First-principles data

Within transition-state theory with Eckart tunneling on ωB97M-V//ωB97X-D3(BJ), gas-phase SiH4 oxidative addition at (acac)Ir(COD) forming (acac)IrH(SiH3)(COD) (acac: acetylacetonate, cod: 1,5-cyclooctadiene) (remark: this method missed its lab check on rates; may be far slower at low pressure) is found to have a log10(k∞/cm³ molecule⁻¹ s⁻¹) at 100 °C of -17.7, a log10(k∞/cm³ molecule⁻¹ s⁻¹) at 200 °C of -16.9, a log10(k∞/cm³ molecule⁻¹ s⁻¹) at 300 °C of -16.3 and a log10(k∞/cm³ molecule⁻¹ s⁻¹) at 400 °C of -15.9.

Within PBEsol on rescaled r2SCAN geometries, a free-standing 1.42 nm thick (111) film of Ag (Fm-3m) (6 atomic layers, 300 K, current along [10-1]) (remark: not checked against measurements) is found to have a width-normalised Sharvin conductance GSh/W of 16.7 G₀/nm, a ballistic conductance normalised to cross-sectional area of 0.923 ×10¹⁵ S/m², a ballistic conductance per unit area relative to bulk of 0.998 and a conductivity normalised by its bulk value at the same constant τ of 0.949.

Within rev-vdW-DF2, the band of the symmetric Ge-H stretch of GeH3 bonded to Si (one mode per cell) at the reacting site after the step GeH4(g) → GeH3* + H* (at an adatom and the nearest rest atom (bare Si and bare Si)) on clean Si(111)-2×2 with adatoms (cell area 1.5 nm²) (remark: the product may have lower forms) is found to have a mean length of the bonds involved in the stretch of 1.542 Å.

Li at the Al position (Li(Al)) in corundum (alumina) was studied in DD-RSH-CAM, where its distance between Li and its nearest neighbor O in the -1 charge state equals 1.83 Å, its lithium displacement from the lattice site in the -1 charge state equals 0.29 Å, its distance between Li and its nearest neighbor O in the -2 charge state equals 1.92 Å and its lithium displacement from the lattice site in the -2 charge state equals 0.15 Å.

Within LAK on r2SCAN geometries, an O atom (bonded to 1 In, 1 Ga and 1 Zn; 3.85 Å from the defect) at an O vacancy holding two H (charge +2; as one H on metal and a hydroxyl; the missing O was bonded to 3 In and 1 Zn; nearest metals Zn at 1.7 Å, In at 2.2 Å, In at 2.3 Å, In at 2.5 Å and Zn at 3.0 Å) in a-InGaZnO4 (remark: such values missed their lab check; a learned potential made the glass) is found to have a ¹⁷O C_Q of 3.93 MHz.

SiH4 adsorbed on amorphous HfO2 with 6.7 OH per nm² (1.19 nm² cell) was studied in transition-state theory on r2SCAN+rVV10 (remark: not checked against measurements; one patch of a glass that a learned potential made), where its activation energy for molecular desorption from the Arrhenius equation at 250 °C equals 0.29 eV, its log10(A_des / s⁻¹) for molecular desorption at 250 °C equals 14.3, its lg(k_des/s⁻¹), molecular desorption, T = 150 °C equals 10.8, its lg(k_des/s⁻¹), molecular desorption, T = 250 °C equals 11.5, its lg(k_des/s⁻¹), molecular desorption, T = 350 °C equals 11.9 and its lg(k_des/s⁻¹), molecular desorption, T = 450 °C equals 12.2.

an N vacancy in the interfacial region of pseudomorphic Al0.25Ga0.75N on GaN(0001) (in Al0.25Ga0.75N, 1.0 Å from interface 1 (GaN (0001), Ga face, against Al0.25Ga0.75N), 4 Ga neighbours) was studied in HSE06 (remark: one site in one model; this method missed its lab check), where its Et − Ev (+1/0), Al0.25Ga0.75N equals 3.34 eV, its E_CBM(Al0.25Ga0.75N) − ε(+1/0) equals 0.37 eV, its Et − Ev (0/-1), GaN equals 3.20 eV, its E_CBM(GaN) − ε(0/-1) equals 0.01 eV, its Et − Ev (0/-1), Al0.25Ga0.75N equals 3.41 eV and its E_CBM(Al0.25Ga0.75N) − ε(0/-1) equals 0.31 eV.

Within r2SCAN ΔSCF on r2SCAN+rVV10 geometries, a Si atom (in SiH; bonded to H, and to 3 Ir of the surface; one of 2 alike) of reacted Si2H6 (split into H2Si2 (on Ir) and 4 × H (on Ir)) on bare Ir(111) slab (coverage 0.98 × 10¹⁴ cm⁻²) (remark: its lab check passed, but had no case like this; other products may be lower) is found to have a Si 2p3/2 binding energy (referenced to the Fermi level, calibrated to one measured line) of 99.81 eV.

Within HSE06, migration of the B interstitial in 3C-silicon carbide (path: the lowest for long-range travel, charge +3) (remark: not checked against measurements) is found to have a lowest eigenvalue of the saddle-point elastic dipole tensor relative to the orientation-averaged ground state (positive for lattice expansion) of -4.1 eV, a middle principal value of the elastic dipole difference between the transition state and the orientational average of the ground state, positive for expansion of 4.0 eV and a largest eigenvalue of ΔPij = Pij(saddle) − ⟨Pij(ground state)⟩ averaged over orientations (positive for lattice expansion) of 19.3 eV.

gaseous HfMeCl (name: chloro(methyl)hafnium) was studied in r2SCAN-D4//ωB97X-D3(BJ) (remark: not checked against measurements), where its vertical ionisation energy (VIE) equals 7.18 eV, its ionization energy (adiabatic) equals 6.74 eV, its vertical electron affinity equals 0.75 eV, its adiabatic EA equals 0.80 eV and its VDE (anion) equals 0.99 eV.

the gas-phase reaction Al(CH3)2Br → Al(CH3)Br + CH3 was studied in rev-vdW-DF2//PBE0-D3(BJ) (remark: not checked against measurements), where its ΔH_298K of reaction equals 324.7 kJ/mol.

F at the O position (F(O)) in wurtzite beryllium oxide (P6_3mc, No. 186) was studied in DD-RSH-CAM (remark: this charge state isn't settled), where its distance between F and its nearest neighbor Be in the -3 charge state equals 1.58 Å and its fluorine displacement from the lattice site in the -3 charge state equals 0.92 Å.

Within r2SCAN+rVV10, a free-standing (101) film of 8 cation layers cut from polar orthorhombic (Pca21) ZrO2 (polar axis c, with 2 H2O taken up on each face per 37 Å² cell) (remark: not checked against measurements; it may have no barrier to the lower form; only metastable) is found to have a bulk-normalized polar displacement at the slab center (component along the bulk polarization) of 55 %, an in-plane cation–anion polar displacement magnitude δ∥ at the film center of 0.163 Å and a cation off-centering with respect to the anion sublattice in the middle of the film, toward the positive face of 0.064 Å.

Within scalar-relativistic LDA, an isolated pair of neutral Mg and Ag atoms (lowest electronic state found, relative to the separate atoms) (remark: not checked against measurements) is found to have an interaction energy at a separation of 0.5 Å of 1080.4 eV, an interaction energy at a separation of 0.6 Å of 613.2 eV, an interaction energy at a separation of 0.7 Å of 370.1 eV, an interaction energy at a separation of 0.8 Å of 233.5 eV, an interaction energy at a separation of 0.9 Å of 150.6 eV and an interaction energy at a separation of 1 Å of 96.22 eV.

Within r2SCAN, interstitial carbon at an asymmetric 70° grain boundary in hexagonal close-packed ruthenium, boundary planes (10 -6 -4 1)/(8 -6 -2 -9) (site ranked 39 of 94 by stability with a machine-learned interatomic potential (1 = most stable), 0.99 solute atoms/nm²) (remark: not checked against measurements) is found to have a segregation energy E_seg, referenced to the lowest-energy site in bulk Ru (negative means segregation is favorable) of -0.85 eV.

Within transition-state theory on rev-vdW-DF2//r2SCAN+rVV10, the reaction O-H* + MoCl5 → O-MoCl4* + HCl at a full inhibitor layer of butylphosphonic acid (bound by BuPO3H2 + OH* → PC4H10O3* + H2O; 4.7 per nm²), less one molecule per cell, on amorphous Ta2O5 with 4.7×10¹⁴ OH/cm² (1.27 nm² supercell, gas pressure 10 Pa) (remark: not checked against measurements; from a constrained structure, not a true saddle; one patch of a glass that a learned potential made; other bonds change too; the reference layer relaxed to a lower form; the separated products may be too high; the slab has a lower form; with estimated vibrations) is found to have a log10 of the net rate per site in s⁻¹ at 250 °C, ignoring competing reactions of -14.8, a log10 of the net rate per site in s⁻¹ at 400 °C, ignoring competing reactions of -11.6 and a log10 of the net rate per site in s⁻¹ at 550 °C, ignoring competing reactions of -9.5.

polar orthorhombic (Pca21) ZrO2 with Be on 3.12% of the cation sites and compensating vacancies on 1.56% of the O sites (unstressed, one Zr31BeO63 SQS, uniform polarization inversion, polar → tetragonal → reversed polar) was studied in r2SCAN+rVV10 (remark: not checked against measurements), where its polarization reversal barrier equals 22.4 meV per formula unit, its ΔE between final and initial polarization states, E_final − E_initial, with dopants kept on their original sites equals 5.0 meV per formula unit and its spontaneous polarisation along c, taken as half the switched charge equals 49.3 μC/cm2.

SiH2Cl2 adsorbed on Ni-terminated δ-Ni2Si(100) (axes b < a < c) precovered with 2.9 CH2CHCH2 per nm² (1.05 nm² cell) was studied in optB88-vdW//rev-vdW-DF2 (remark: the same calculation in rev-vdW-DF2 missed its lab check on clean surfaces; the layer rearranges into a higher form than its reference, and a lower one may exist; it may split as it lands), where its ΔΔE_ads vs. clean surface (positive = weaker binding) equals 0.52 eV.

Within r2SCAN+rVV10//rev-vdW-DF2, CO adsorbate on Al-terminated γ-TiAl (110) (remark: the same calculation in rev-vdW-DF2 missed its lab check; the slab's lower magnetic state isn't used) is found to have a surface binding energy of the adsorbate, Eb (negative if bound) of -1.69 eV and a formation energy referenced to gas-phase CH4, H2O and H2 of 1.38 eV.

Within CCSD(T)//ωB97X-D3(BJ), the gas-phase dissociative ionization e⁻ + InMe → In⁺ + CH3 + 2 e⁻ (remark: not checked against measurements) is found to have a reaction threshold energy from thermochemistry at 0 K of 7.95 eV.

Within a collision-limit estimate on ωB97M(2)//PBE0-D3(BJ), the gas-phase reaction InBr3(SMe2) → InBr3 + Me2S (remark: not checked against measurements) is found to have a maximum possible log10 k∞ at 200 °C, k∞ in s⁻¹ of 6.3, a maximum possible log10 k∞ at 300 °C, k∞ in s⁻¹ of 8.4 and a maximum possible log10 k∞ at 400 °C, k∞ in s⁻¹ of 9.8.

A vacancy–H defect pair (Va(Si)–H(i)) in low quartz (silica) (charge -1, C1 symmetry, atom: the defect's O, with 1 O and 1 Si as neighbours) was studied in r2SCAN (remark: may depend on the cell's size and k-points), where its Einstein wavenumber ν̃_E in the stiffest direction with the remaining atoms held fixed equals 746 cm⁻¹, its ν̃_E (intermediate-stiffness axis, all other atoms fixed) equals 477 cm⁻¹ and its Einstein wavenumber along the softest principal axis (all other atoms fixed) equals 206 cm⁻¹.

Within rev-vdW-DF2, SiCl-covered Mo(110) (surface cell area 1.12 nm²) is found to have a work function of the adsorbate-covered surface at 8.9 per nm² of 5.19 eV, an adsorbate Bader charge, averaged over the adlayer, at 8.9 adsorbates/nm² of -0.15 e, a work function of the adsorbate-covered surface at 10.7 per nm² of 5.02 eV and an adsorbate Bader charge, averaged over the adlayer, at 10.7 adsorbates/nm² of -0.11 e.

The band of the Ge-H stretch of GeH bonded to three Ge (4 modes per cell) on SH/H-terminated Ge(100)-(2×1) (one of each per dimer, all SH on the same side of the dimer row) (cell area 1.3 nm²) was studied in r2SCAN+rVV10 (remark: not checked against measurements; this method's intensities are noisy on Si and Ge, and weak ones by twofold or more), where its out-of-plane IR intensity per cell equals 44 km/mol.

Within r2SCAN-D4/SMD//B3LYP-D4, the aqueous cleavage of the Hf-N bond of Hf(NH2)3-NHHf(NH2)3 (a cluster model of a nitrogen-rich nitride of Hf) by HCl (explicit solvation by 3 extra waters, 1 molar etchant in preassociated form, bond from metal to entering group formed first) (remark: this method missed its lab check; no saddle was found, so a constrained structure stands in for it; includes the metal's uptake of water; the metal may hold too few waters; forms with a further bridge, which can be much lower, were left out) is found to have a ΔG_TS2 relative to the free reactants (Hf-N breaking, T = 25 °C) of -396.1 kJ/mol.

the gas-phase dissociative ionization e⁻ + Sb2 → Sb⁺ + Sb + 2 e⁻ (parent molecule: diantimony) was studied in r2SCAN-D4//ωB97X-D3(BJ) (remark: not checked against measurements; an atom's spin-orbit lowering may be too small), where its reaction threshold energy from thermochemistry at 0 K equals 11.60 eV.

Within ωB97M-V//ωB97X-D3(BJ), the gas-phase addition Ta((CH3)3CN)(N(CH3)2)3 + SiH4 → TaH(SiH3NC(CH3)3)(N(CH3)2)3 (remark: not checked against measurements) is found to have an enthalpic barrier at 298 K from infinitely separated reactants along the singlet reaction path of 42.2 kJ/mol.

Within HSE06, Co on Hf's site in HfZrO4 (Pc) (net spin 4 μB at charge -1 and 3 μB at charge -2) (remark: a real capture probably passes through an excited state; such barriers missed their lab check, and real ones can be far lower) is found to have a Marcus-theory energy barrier to electron capture, initial charge -1 of 1.52 eV.

polar orthorhombic (Pca21) Hf0.5Zr0.5O2 with Co on 3.12% of the cation sites and compensating vacancies on 1.56% of the O sites (0 GPa, one Zr16Hf15CoO63 quasirandom supercell, spatially uniform +P to −P switching, cross-plane oxygen motion through Pbcm) was studied in HSE06 on r2SCAN+rVV10 geometries, where its calculated VBM–CBM gap (at the transition state) equals 4.04 eV.

Within B3LYP-D4/C-PCM, Si–Si scission by aqueous NH4⁺/HF2⁻ in Si(SiH3)F2-SiH3 (Si cluster model) (extra explicit H2O: 3, etchant: 1 mol/L, preassociated, mechanism: associative) (remark: this method missed its lab check; rough, as its top isn't a saddle; B3LYP-D4 and ωB97M-V disagree, so the saddle may be misplaced) is found to have a free energy rise between the two structures that determine the ωB97M-V barrier (25 °C) of 93.3 kJ/mol.

the aqueous oxidation of the Si-C bond of SiF3-CH3 (a cluster model of a low-k organosilicate) by H2O2 with F⁻ (stepwise oxidation by 1 molar preassociated etchant with 3 added explicit waters) was studied in ωB97M-V/C-PCM//B3LYP-D4 (remark: this method missed its lab check; probably too high, as this functional overestimates saddles with a long O-O bond), where its Gibbs energy of the second transition state relative to the separated reactants (Si-O forms, C-O forms, Si-C breaks, O-O breaks and H transfer, 25 °C) equals 129.7 kJ/mol.

gaseous AlMe2(nPr) (name: dimethyl(propyl)aluminium) was studied in ωB97M-V without VV10//ωB97X-D3(BJ) (remark: not checked against measurements), where its static electronic polarizability (αxx + αyy + αzz)/3 equals 13.5 Å^3.